formula  space group  theory  remark  result
In2Sc2Rb2O7  P-31m  r²SCAN  -  magnitude of the Sc quadrupole coupling constant 5.63 MHz; highest NQR transition frequency for Sc 1.21 MHz; principal component of the electric field gradient at the indium site 3.79 ×10²¹ V/m²; asymmetry parameter of the electric field gradient at In 0.00; magnitude of the In quadrupole coupling constant 70.7 MHz; highest NQR transition frequency for In 11.8 MHz
Au3In  Pmmn  HSE  -  calculated bandgap 0.00 eV
Ba4B11O20F  Cmc2_1  r²SCAN  -  electron effective mass along a 0.66 m_0; electron m* (∥ c) 0.70 m_0; electron effective mass along the b axis 0.77 m_0
Pu(HF2)F2  Cmcm  r²SCAN shifted to the HSE06 gap  -  a-axis refractive index at 589 nm 1.52; b-axis refractive index at 589 nm 1.52; RI at 589 nm (along c) 1.51
Bi2SbSe4  C2/m  r²SCAN+rVV10  metallic, and in good metals electrons carry most of the heat  Pugh's ratio B/G 4.21; v_l 2.83 km/s; transverse acoustic velocity 1.20 km/s; Debye-averaged speed of sound 1.36 km/s; T_Debye 130 K; minimum lattice thermal conductivity κ_min 0.30 W/mK
CaY3Zr2N6  C2/m  r²SCAN  -  shortest Zr–N bond length 2.20 Å; shortest Y–N bond length 2.35 Å; shortest Ca–N bond length 2.44 Å
C10H10O4  P-1  r²SCAN+rVV10  -  formation energy -0.38 eV per atom
MnEuOSe  Cmc2_1  r²SCAN  -  density of states effective mass for electrons 2.8 m_0; effective conduction band density of states (300 K) 1.2e+20 per cm³; energy separation to the next conduction band of the same spin 0.01 eV; hole effective mass 39 m_0; effective hole mass for density of states calculations 25 m_0; N_v at 300 K 3.2e+21 per cm³
Sn2ZnLu  P4/nmm  r²SCAN  -  electronic DOS at the Fermi energy 0.39 per eV per atom
AgRbCsCl3  P2_1/m  r²SCAN + SOC  -  spin splitting of the valence band 0.00 meV; valence-band linear Rashba/Dresselhaus spin-splitting coefficient 0.00 eV Å; spin splitting Δ_CB 0.00 meV; conduction-band spin-splitting coefficient α 0.00 eV Å
ThCr2Si2-type Co2PrSi2  I4/mmm  r²SCAN  metallic, and in good metals electrons carry most of the heat  Pugh's ratio B/G 1.43; v_l 5.99 km/s; transverse acoustic velocity 3.60 km/s; Debye-averaged speed of sound 3.99 km/s; T_Debye 474 K; minimum lattice thermal conductivity κ_min 1.2 W/mK
RhNi3Mg2  R-3m  r²SCAN  -  hyperbolic window width 0.00 eV; mean interband ε″ (800–2500 nm) 49
(C8H14N2)Cl2  P-1  r²SCAN+rVV10  -  shear modulus μ 7.1 GPa; Young's modulus (Y) 18.5 GPa; ν 0.31; D_calc 1.47 g cm⁻³; incompressibility K 12.8 GPa; A^U 3.9
Ba2SnTe5  Pnma  r²SCAN+rVV10  -  calculated bandgap 0.00 eV
Sn2Pt7Sr3  R-3m  r²SCAN  -  Drude plasma energy ħΩ_p 3.76 eV; rms band velocity at the Fermi level 5.87 ×10⁵ m/s; resistivity–mean free path product (ρλ) 21.6 ×10⁻¹⁶ Ω m²; plasma frequency along the direction where it is lowest 2.52 eV; maximum Drude plasma frequency 5.44 eV; ρλ along the most favorable axis 11.1 ×10⁻¹⁶ Ω m²
CsZnInI4  P21/m  r²SCAN+rVV10  -  calculated direct band gap 2.99 eV; calculated electronic band gap E_g with SOC included 2.81 eV
VBiAgO5  C2/c  r²SCAN  -  solar absorptivity of the opaque material 76 %; visible light transmittance of a 10 nm film 85 %; hyperbolic window width 1.05 eV; mean interband ε″ (800–2500 nm) 2.2
AlFeSc  Imma  r²SCAN  -  abs. cross section per particle volume (small sphere in water, 400–700 nm) 20 μm²/μm³; abs. cross section per particle volume (small sphere in water, 700–1350 nm) 5.8 μm²/μm³
AgPtY2  Pmc2_1  r²SCAN  -  C11 133 GPa; C12 80.1 GPa; C13 71.5 GPa; C22 124 GPa; C23 69.3 GPa; C33 112 GPa
CaVRh2  P4/mmm  r²SCAN  -  shear modulus μ 52.0 GPa; Young's modulus (Y) 137 GPa; ν 0.32; D_calc 7.44 g cm⁻³; incompressibility K 123 GPa; A^U 0.12
MnMg3O4  Pm-3m  r²SCAN+U  -  electron occupation of the 3d subshell per manganese atom 5.2; Mn 3d-band center vs. VBM (occupied states) -2.45 eV; electron occupation of the 2p subshell per oxygen atom 5.5; O 2p-band center vs. VBM (occupied states) -4.19 eV
UAg3I2Br6  C2/m  r²SCAN+U shifted to the HSE06 gap  -  long-wavelength refractive index 2.22; high-frequency dielectric constant 4.93; refractive index at 589 nm 2.04; birefringence in the long-wavelength limit 0.195; Δn at 589 nm 0.376; direct-transition absorption onset at α = 1 × 10⁴ cm⁻¹ 1.60 eV
W2Y2O7  C2/m  r²SCAN+U  -  Pugh's ratio B/G 2.03; v_l 6.35 km/s; transverse acoustic velocity 3.46 km/s; Debye-averaged speed of sound 3.86 km/s; T_Debye 496 K; minimum lattice thermal conductivity κ_min 1.4 W/mK
YPtSi3  P2/m  r²SCAN  -  abs. cross section per particle volume (small sphere in water, 400–700 nm) 13 μm²/μm³; abs. cross section per particle volume (small sphere in water, 700–1350 nm) 6.0 μm²/μm³